Calculated properties

With LAK on r2SCAN geometries, we obtain for an In atom (bonded to 5 O; 2.94 Å from the defect) at an O vacancy (charge +2; the missing O was bonded to 3 In; nearest metals In at 2.3 Å, In at 2.6 Å, In at 2.6 Å, Zn at 2.9 Å and In at 2.9 Å) in amorphous oxide with a metal composition of In:Ga:Zn = 5:1:3 (remark: such values missed their lab check, which had only other elements; a learned potential made the glass) a ¹¹⁵In C_Q of 257 MHz.
With RPBE//rev-vdW-DF2, we obtain for the reaction Ti(cyclo[CCHCHCHCH])(N(CH3)2)3* → Ti(N(CH3)2)3* + cyclo[CCHCHCHCH]* on Al-terminated Al3Ti(110) (remark: this method puts whole depositions too far uphill) a ΔE of reaction with adsorbates at infinite separation of -0.52 eV.
With PBEsol on rescaled r2SCAN geometries, we obtain for cobalt disilicide (Fm-3m) (remark: not checked against measurements) a bulk Sharvin conductance per unit area in the [1-10] direction at 300 K of 0.804 ×10¹⁵ S/m².
Calculations on a Mg–vacancy defect pair (Mg_Ir–Va_Ir) in fcc iridium (most stable configuration on the diffusion path) with DFT-PBEsol (remark: this method missed its lab check) yield a minimum principal component of the elastic dipole tensor (positive = expansive) of -11.6 eV, a median of the three elastic dipole tensor eigenvalues (positive when the crystal tends to expand) of -9.4 eV and an elastic dipole tensor, max. principal value (> 0 for expansion) of -6.7 eV.
With DFT-r2SCAN, we obtain for a vacant Zr site (Va_Zr) in ordered Hf0.5Zr0.5O2 (Pc) (spin-polarized, total moment 1 μB at charge state -3 and 0 μB at charge state -4, not the lowest-energy structure but a metastable one at charge state -4) (remark: one charge is never the lowest (negative U); such values missed their lab check) a photoluminescence linewidth at 0 K for recombination of a conduction-band electron with the defect in charge state -3 of 0.60 eV.
With CCSD(T)-corrected RPA+rSE//r2SCAN+rVV10, we obtain for CF2 on Si(100)-(2×1) with each dimer atom capped by a single H (molecular adsorption, coverage 0.85 nm⁻²) (remark: not checked against measurements; at best metastable, as a reacted form is lower in r2SCAN+rVV10) an adsorption energy E_ads (negative = exothermic) of -0.15 eV.
Calculations on the Cu(111)-mediated cleavage SiHOCH(CH2N(CH3)2)(CH3)_ads → dmap_ads + SiH_ads (dmap: 1-dimethylamino-2-propoxide) with harmonic transition-state theory on optB88-vdW//rev-vdW-DF2 (remark: the same calculation in rev-vdW-DF2 missed its lab check on barriers) yield a log₁₀ of the forward rate constant k_f (s⁻¹) at 200 °C of 0.1, a log₁₀ of the forward rate constant k_f (s⁻¹) at 300 °C of 2.2, a log₁₀ of the forward rate constant k_f (s⁻¹) at 400 °C of 3.8 and a 300 °C reverse rate constant per site at unit coverages, log10(k/s⁻¹) of 8.9.
Calculations on the WOF4···N2H4 precursor complex on the gas-phase protolysis pathway to WO(NH2NH)F3 + HF (multiplicity = 1) with ωB97M-V//ωB97X-D3(BJ) (remark: not checked against measurements) yield a ΔH(298 K) relative to separated reactants of -110.3 kJ mol⁻¹.
With PBE0-D3(BJ)//ωB97X-D3(BJ), we obtain for Zr(OH)2⁻ formation by electron attachment to gas-phase ZrCl(OH)2 with loss of a neutral chlorine atom (remark: not checked against measurements) a 0 K thermochemical limit for the reaction of 4.96 eV.
With RPBE//r2SCAN+rVV10, we obtain for the etch step (*O)3Si(CH3) + H(g) → (*O)3Si(CH2•) + H2(g) (H• taking H) on hydroxylated (101) face of α-cristobalite (SiO2) bearing 4.9 Q³ silanols per nm² (computational cell spanning 1.63 nm² in the surface plane) (remark: r2SCAN+rVV10 missed its lab check on barriers; semilocal DFT tends to lower or remove radicals' barriers) an E_act (adsorbed reactants → TS) of 0.26 eV, a transition state energy E_TS referenced to the free reactants of 0.32 eV, an energy barrier for the back reaction from the adsorbed product complex of 0.40 eV and an overall energy barrier (largest increase from any state to a subsequent one, including desorption) of 0.32 eV.
Calculations on the aqueous cleavage of the Sn-O bond of Sn(OH)3-OGa(OH)2(H2O) (a cluster model of an oxide of In, Ga, Zn or Sn, such as IGZO or ITO) by F⁻ (3 additional explicit H₂O, etchant at 1 mol L⁻¹, path starting with binding of the new group at the metal center) with LC-ωPBE-D3(BJ)/SMD//B3LYP-D4 (remark: this method missed its lab check; the metal has fewer neighbors than in many solids, so may react far more easily than its film; the metal may hold too few waters; ωB97M-V's barriers on metals are below measured ones; forms with a further bridge, which can be much lower, were left out) yield a Gibbs free energy barrier at 25 °C (largest rise from the reactants or any preceding minimum) of 47.3 kJ mol⁻¹ and a log10 of the pseudo-first-order Eyring rate constant per bond in s⁻¹ at 25 °C and 1 mol/L etchant of 4.5.
Calculations on a C atom (in C9H24HfN3; bonded to 2 H, N and C; one of 3 alike) of the adsorbed product of the step Hf(NEtMe)4 → Hf(NEtMe)3* + NEtMe* on bare monoclinic ZrO2(-111) (coverage 0.75 per nm²) with HSE06 ΔSCF on r2SCAN+rVV10 geometries (remark: its lab check passed, but had no case like this; the product may have lower forms) yield a BE(C 1s) relative to E_vac of the surface prior to adsorption (single-line experimental calibration) of 290.77 eV.
With DFT-r2SCAN, we obtain for an O atom (of a hydroxyl; neighbours Zn at 2.02 Å (which has 4 O), Zn at 2.06 Å (4 O), Zn at 2.10 Å (4 O); H at 0.972 Å; 0.97 Å from the defect) at interstitial H (charge -1; as a hydroxyl; nearest metals Zn at 2.4 Å, Zn at 2.5 Å, Zn at 2.6 Å, In at 3.3 Å and Ga at 3.4 Å) in amorphous InGaZnO4 of low density (5.53 g/cm³) (remark: not checked against measurements; a learned potential made the glass; it may ionize in a larger cell; metals trap two of the electrons, and in HSE06 such forms are almost never as stable as charge +1; includes a lasting rearrangement of the glass; without the cell's charged background, about 0.2 eV higher per unit of positive charge; with the core hole its sign may differ) an O 1s binding energy shift without final-state effects, relative to the O average in the defect-free film of 1.57 eV and a defect-induced initial-state shift in the O 1s binding energy of the same atom of 0.80 eV.
Calculations on a rhombohedral HfO2 (111) slab model (space group R3, No. 146, 5 cation layers, no substrate) (indexed on a 5.1 × 5.1 × 5.1 Å cell, with 4 H2O taken up on each face per 44 Å² cell, faces named by its polarization as cut) with PBEsol on r2SCAN+rVV10 geometries (remark: the same calculation in r2SCAN+rVV10 missed its lab check; the film left that phase as it relaxed, and what it became depends on the search; rough, as the bare film leaves this phase) yield a total-energy change on adsorption per H2O added to the pristine slab (negative if stabilizing) of -1.116 eV.
Calculations on H at an interstitial site (H_i) in zinc-blende gallium antimonide (F-43m) (most stable configuration on the diffusion path) with DFT-r2SCAN (remark: a rival form or path lies close; not checked against measurements) yield a relaxation volume at charge +1, Fermi level at the top of the valence band of 15.9 Å³ and a relaxation volume at charge +1, Fermi level at the bottom of the conduction band of 38.5 Å³.
Calculations on an isolated neutral S–Kr atom pair (state: lowest found, energy reference: free atoms) with scalar-relativistic PBE0 (remark: not checked against measurements) yield an energy relative to the separated atoms at R = 1.1 Å of 77.50 eV, an energy relative to the separated atoms at R = 1.2 Å of 50.69 eV, an energy relative to the separated atoms at R = 1.3 Å of 32.87 eV, an energy relative to the separated atoms at R = 1.4 Å of 21.17 eV, an energy relative to the separated atoms at R = 1.5 Å of 13.58 eV and an energy relative to the separated atoms at R = 1.6 Å of 8.681 eV.
With DFT-HSE06, we obtain for D011 Al3Ni (r2SCAN-relaxed structure, c < a < b) an average Fermi velocity of 8.69 ×10⁵ m/s.
Calculations on the gas-phase dissociative electron attachment e⁻ + BH2(NHMe) → BH2⁻ + NHMe with r2SCAN-D4//ωB97X-D3(BJ) (remark: not checked against measurements; a ground state's spin is unsure) yield a 0 K thermochemical limit for the reaction of 5.07 eV.
Calculations on the gas-phase dissociative ionization e⁻ + HfCp(NMe2)2 → Hf(NMe2)2⁺ + Cp + 2 e⁻ with B2GP-PLYP-D3(BJ)//ωB97X-D3(BJ) (remark: not checked against measurements) yield a 0 K thermochemical limit for the reaction of 10.03 eV.
With LDA on r2SCAN geometries, we obtain for the deformation-type intrinsic stacking fault (I2) on (0001) in indium(III) nitride (P63mc) (normal strain of −3% across the plane (negative = compressive), σ_⊥ held at the resulting value and its work included) (remark: not checked against measurements) a fault energy per unit area of 96.7 mJ/m².
Calculations on the reaction cyclo[C(CH2CH3)CH2CHCHCHCH]* → PhEt* + H* on Mo(321) (PhEt: ethylbenzene) with harmonic transition-state theory on RPBE//rev-vdW-DF2 yield a log₁₀ of the forward rate constant k_f (s⁻¹) at 200 °C of 11.1, a log₁₀ of the forward rate constant k_f (s⁻¹) at 300 °C of 11.5, a log₁₀ of the forward rate constant k_f (s⁻¹) at 400 °C of 11.9 and a 300 °C reverse rate constant per site at unit coverages, log10(k/s⁻¹) of 3.7.
With DFT-HSE06, we obtain for a vacant Ga site (Va_Ga) in wurtzite gallium(III) nitride (P63mc) (charge -1, spin 1, about Cs symmetry, nucleus: N with 3 Ga at 1.92 to 1.93 Å, with the most spin, mean of 2 alike) an a_iso(¹⁴N) of 18.7 MHz, a ¹⁴N dipolar HFCC A_dip (A∥ = A_iso + 2A_dip) of 19.1 MHz, a C_Q(¹⁴N) of 4.11 MHz, an electric field gradient asymmetry parameter of 0.04, a Voronoi spin population of the atom of 0.841 electrons and an atomic s spin population ρ_s (PAW sphere) of 0.024 electrons.
Calculations on the reaction CH3N(CH2)NH2* → CH3N(CH)NH2* + H* on Ru(0001) with harmonic transition-state theory on r2SCAN+rVV10//rev-vdW-DF2 (remark: the same calculation in rev-vdW-DF2 missed its lab check on barriers) yield a log₁₀ of the forward rate constant k_f (s⁻¹) at 200 °C of 8.9, a log₁₀ of the forward rate constant k_f (s⁻¹) at 300 °C of 9.7, a log₁₀ of the forward rate constant k_f (s⁻¹) at 400 °C of 10.2 and a 300 °C reverse rate constant per site at unit coverages, log10(k/s⁻¹) of 6.8.
Calculations on the gas-phase dissociative ionization e⁻ + InMe2(SiCl3) → InMe2⁺ + SiCl3 + 2 e⁻ with ωB97M-V//ωB97X-D3(BJ) (remark: not checked against measurements) yield a 0 K thermochemical limit for the reaction of 8.69 eV.
With ωB97M(2)//PBE0-D3(BJ), we obtain for the gas-phase reaction Ti(MeCp)(NMe2)3 → Ti(MeCp)H(NMe2)2 + MeN=CH2 (remark: not checked against measurements) a ΔrH(298 K) of 173.2 kJ mol⁻¹.
Calculations on the gas-phase electron-impact dissociative ionization Mo(CO)4(PH3) + e⁻ → CO⁺ + Mo(CO)3(PH3) + 2e⁻ with PBE0-D3(BJ)//ωB97X-D3(BJ) (remark: not checked against measurements) yield a 0 K thermochemical limit for the reaction of 15.71 eV.
With DFT-r2SCAN, we obtain for an O atom (bonded to 3 In and 1 Ga; 3.06 Å from the defect) at interstitial H (charge -1; as a hydroxyl; nearest metals Ga at 2.4 Å, Zn at 2.5 Å, Ga at 2.8 Å, Ga at 2.9 Å and In at 3.0 Å) in amorphous oxide with a metal composition of In:Ga:Zn = 4:2:3 (remark: such values missed their lab check; a learned potential made the glass; it may ionize in a larger cell; metals trap two of the electrons, and in HSE06 such forms are almost never as stable as charge +1; includes a lasting rearrangement of the glass) a ¹⁷O NMR quadrupolar coupling parameter C_Q of -2.25 MHz and a quadrupolar asymmetry parameter η_Q of 0.72.
With DFT-r2SCAN, we obtain for an O atom (bonded to 3 In and 1 Ga; 3.26 Å from the defect) at an O vacancy holding one H (charge -1; as H on metal; the missing O was bonded to 1 In and 2 Ga; nearest metals Ga at 1.9 Å, Ga at 2.1 Å, In at 2.2 Å, In at 3.5 Å and Ga at 3.7 Å) in amorphous In-Ga oxide (In:Ga = 1:1) (remark: not checked against measurements; a learned potential made the glass; metals trap two of the electrons, and in HSE06 such forms are almost never as stable as charge +1; without the cell's charged background, about 0.2 eV higher per unit of positive charge; with the core hole its sign may differ) an O 1s binding energy shift without final-state effects, relative to the O average in the defect-free film of 0.19 eV and a defect-induced initial-state shift in the O 1s binding energy of the same atom of 0.00 eV.
Calculations on Pd5AgP (P4/mmm) (after r2SCAN structural relaxation) with DFT-r2SCAN yield a Sharvin conductance per unit area through the (001) plane of 0.578 ×10¹⁵ S/m², a Sharvin conductance per unit area through the (100) plane of 0.556 ×10¹⁵ S/m², a Sharvin conductance per unit area through the (110) plane of 0.593 ×10¹⁵ S/m², a Sharvin conductance per unit area through the (101) plane of 0.573 ×10¹⁵ S/m² and a Sharvin conductance per unit area through the (111) plane of 0.584 ×10¹⁵ S/m².
With r2SCAN-D4//ωB97X-D3(BJ), we obtain for the gas-phase ion-pair formation e⁻ + V(NMe2)4 → V(NMe2)3⁺ + NMe2⁻ + e⁻ (remark: not checked against measurements) a 0 K thermochemical limit for the reaction of 8.23 eV.
Calculations on MoCl5 adsorbed on a-Si3N4 with 4.3 NH2/nm² and 4.3 NH/nm² (cell footprint 1.16 nm²) with transition-state theory on optB88-vdW//r2SCAN+rVV10 (remark: not checked against measurements; includes a surface proton's move; one patch of a glass that a learned potential made; the slab has a lower form) yield an Arrhenius activation energy for molecular desorption (250 °C) of 2.34 eV, a log10[k_des,mol (s⁻¹)] at 150 °C of -9.4, a log10[k_des,mol (s⁻¹)] at 250 °C of -4.1, a log10[k_des,mol (s⁻¹)] at 350 °C of -0.5 and a log10[k_des,mol (s⁻¹)] at 450 °C of 2.1.
With PBE0-D3(BJ)/SMD//B3LYP-D4, we obtain for Si–N bond cleavage by aqueous OH⁻ in the silicon nitride cluster model Si(NH2)F2-N(SiH3)2 (associative attack at 1 molar etchant, with 3 more water molecules included explicitly) (remark: this method missed its lab check; the change with temperature is unreliable; ωB97M-V's Si-N barriers are far below those from measured etch rates) a log10 of the pseudo-first-order Eyring rate constant per bond in s⁻¹ at 80 °C and 1 mol/L etchant of 3.8.